According to HSE06, BaCdO₂ (space group R3̄m) has a calculated direct band gap of 3.604 eV and an orientationally averaged effective hole mass (harmonic average) of 0.879 m_0. At the PET-OMat-S (machine-learned potential) level, Ag₁₀SiGe (space group Imm2) shows an atomic volume of 17.5 Å³ per atom. According to AM05, In₃Ga₃AlSb₇ (space group R3m) has a calculated bandgap energy of 0.00 eV. According to HSE06, Li₂Sr₂PSb (space group P6̄m2) has a ΔEf of -1.04 eV/atom. According to PBEsol, CsPbO6I (space group P312) (at 10 GPa) has an atomic volume of 16.1 Å³ per atom. At the LDA level, HgZn2SSe2 (space group Imm2) (remark: doubtful: the gap is so narrow that the bands may be inverted) shows a me* of 0.04 m_0. At the BEEF-vdW level, ScHfTaO₆ (space group P4₂nm) (uniaxial strain ε = +1.5% along [100]) shows a calculated direct band gap of 3.584 eV. At the r²SCAN level, La₂YCu₃O₆ (space group C2/m) (remark: doubtful) shows a me* of 0.74 m_0. According to HSE06, InNbO4 (space group P2/c) (+4.5% shear strain between [100] and [010]) has a calculated bandgap energy of 4.88 eV. At the r²SCAN level, SbGaSSe₂ (space group R3m) (remark: doubtful) shows a direction-averaged optical dielectric constant of 9.614 and an orientationally averaged refractive index in the long-wavelength limit of 3.101. At the r²SCAN level, Sr₂IrGa (space group R3m) shows a ΔEf of -0.51 eV/atom. At the r²SCAN level, Nb4N5 (space group I4/m) (+0.75% uniaxial strain along [100]) (remark: without LO-TO splitting) shows a highest optical phonon frequency at Γ of 655 1/cm.